Crystal; Symmetry; Case; Theory; Mean radial shift ⟨Δr⟩ of the defect's first neighbours (negative if inward) [angstrom]; Largest displacement magnitude among host-lattice atoms [angstrom]
Nb3As2P; Imm2; neutral As-on-P antisite, 36-atom cell; r2SCAN; 0.044; 0.048